According to r2SCAN with semicore states, an In atom (bonded to 5 O at 2.04 to 2.28 Å) in amorphous InGaZnO4 of low density (4.75 g/cm³) (defect-free, quenched sample 2) (remark: such values missed their lab check, which had only other elements; a learned potential made the glass) has a ¹¹⁵In NQCC (C_Q) of -341 MHz.